We ran HSE12s+SOC on the (110) surface of Ru4RhAl5 in P4/mmm (8.4 Å film) and found that its density of states N(E) averaged over approximately EF ± 0.2 eV is 0.505 states/eV per atom.

When Mg4Ga2N in I41/amd, #141 is calculated with DFT (LDA) (remark: doubtful: it includes the strain energy of another functional's geometry), the E_form is -0.39 eV per atom.

When BaSr2CaSb2O in I4mm, #107 is calculated with MACE-MPA-0 (machine-learned potential) (remark: without LO-TO splitting), the highest-frequency Γ mode without LO–TO splitting is 255 1/cm.

We ran LAK on a Rb substitutional on K (6-fold site) in H6 K3 Re1 in Fm-3m, #225 (sublattice concentration 1/12) (remark: doubtful: it includes the strain energy of another functional's geometry) and found that its substitution energy is 0.18 eV.

When Ga substituting for Si in Ca4Al3Si in Pmm2 (1 in 4) is calculated with DFT (LDA) (remark: doubtful: it includes the strain energy of another functional's geometry), the substitution energy is 0.29 eV.

When the PdAu2 (11-20) surface in R-3m, #166 (4.3 Å thick film) is calculated with hybrid DFT (HSE06), the E_vac − EF is 5.18 eV.

We ran HSE12s on a (101) film of BaSr2In3 (about 8 Å thick ({310} on the underlying cubic axes), with Al for the outermost In) and found that its computed band gap Eg is 0.00 eV.

We ran DFT (r2SCAN) on a neutral Va_Zr center in ZrNiInSe3 in Cmcm, #63 (periodic cell with 36 atoms) and found that its mean radial displacement of the defect's first coordination shell (positive outward) is 0.051 Å and its max. displacement of host atoms is 0.690 Å.

When NbFe2Te3 in P21/m, #11 is calculated with HSEsol, the largest atomic spin magnetic moment is 3.134 μB.

When a Bi_Sb center in GaAl3Sb4 in I-42m, #121 (1/20 substitution) is calculated with MS1 (remark: doubtful: it includes the strain energy of another functional's geometry), the substitution energy is 0.55 eV.

When CrRu3 in P63/mmc is calculated with hybrid DFT (HSE06), the density of states N(E) averaged over approximately EF ± 0.4 eV is 0.817 states/eV per atom, the Hill shear modulus is 182.6 GPa, the Young's modulus (Voigt–Reuss–Hill average) is 465.2 GPa, the single-crystal elastic constant C11 is 560.6 GPa, the single-crystal elastic constant C12 is 202.4 GPa and the single-crystal elastic constant C13 is 232.2 GPa.

We ran DFT (r2SCAN) on the KAg2VO4 (100) surface in I-42m, #121 (8.7 Å thick film) and found that its E_vac − E_VBM is 5.43 eV.